Computed values

Mn2FeNiN (P4/mmm) / r2SCAN / permittivity at 633 nm (ε1): 7.4 / permittivity at 633 nm (ε2): 18
Nb2Te2S (P21/m, monoclinic) / r2SCAN / permittivity at 633 nm (ε1): 12 / permittivity at 633 nm (ε2): 10
ScCu3 (Pmmn, orthorhombic) / r2SCAN / permittivity at 633 nm (ε1): -1.6 / permittivity at 633 nm (ε2): 13
HfZr2TaN (P4/mmm, tetragonal) / r2SCAN / permittivity at 633 nm (ε1): -0.66 / permittivity at 633 nm (ε2): 22